DFT results

HSE06 predicts that the (110) surface of ScPtNiSn [F-43m] (9.0 Å film) has a work function φ of 3.8 eV.
PBEsol predicts that Zr substituting for Fe (4-fold site) in Fe3O4 [Fd-3m] (4.17% Zr) (remark: doubtful: the cells may be in different spin or electronic states, so their differences needn't come from the stated change) has a near-Fermi-level density of states (DOS, window half-width ≈ 0.4 eV) of 0.877 states/eV per atom, an electron spin polarization in an energy window around E_F of -38.01 %, a net spin magnetization integrated over the cell of 95.07 μ_B and a largest single-site spin moment (m_max) of 3.717 μ_B.